We ran r2SCAN+rVV10 on Ca2CdN2 (calcium cadmium nitride) [I4/mmm] and found that its density is 4.33 g/cm³, its energy above competing phases is 0 meV/atom and its cohesive energy is 3.80 eV/atom.